Calculated properties

WMoSeS3 (space group P3m1); rev-vdW-DF2; ΔHf -0.9 eV atom⁻¹